Hf3Ni2Sn3 (space group Amm2); DFT-PBE; volume 20.0 Å3/atom
HfRuGe (space group Ima2); DFT-PBE; mass per unit volume 11.86 g cm⁻³; E_hull (compound itself excluded from the hull) -118 meV per atom; E_coh 6.37 eV per atom; electronic DOS g(E_F) 0.34 per eV per atom
Hf4OsCu3 (space group P4/mmm); DFT-PBE; total magnetic moment per atom 0.00 μ_B/atom
triclinic CuWO4 (space group P-1); r2SCAN+rVV10; heat of formation -1.83 eV per atom [measured: formation enthalpy -1105 kJ/mol (298 K)]